First-principles data

When a La dopant on an Y site (LaY) in rock-salt yttrium phosphide (1 out of 16) is calculated with DFT-r2SCAN, the substitution energy E$_{sub}$ is 0.38 eV.

We ran DFT-PBEsol on a Mn dopant on a Nb site (MnNb) (3-fold site) in Ta$_2$Nb$_2$C$_3$ [R3m] (1 out of 8) and found that its substitution energy E$_{sub}$ is 1.25 eV.